{"formula": "LaScAs2Te2", "sg": "Pmn2_1", "xc": "CAM-B3LYP", "remark": "doubtful: it includes the strain energy of another functional's geometry", "enthalpy of mixing ΔH_mix from the Pnma end members ScAsTe and LaAsTe [meV atom⁻¹]": 16.15}
{"formula": "La3ScAs4Te4", "sg": "Pm", "xc": "vdW-DF3-opt2", "remark": "doubtful: it includes the strain energy of another functional's geometry", "enthalpy of mixing ΔH_mix from the Pnma end members ScAsTe and LaAsTe [meV atom⁻¹]": 20.13}